Ru-site Ni (Ni_{Ru}) in Al3CoRu2 (P-3m1, #164) (site fraction 1/12) was studied in vdW-DF2 (remark: doubtful: it includes the strain energy of another functional's geometry), where its ΔE_sub equals -0.3 eV.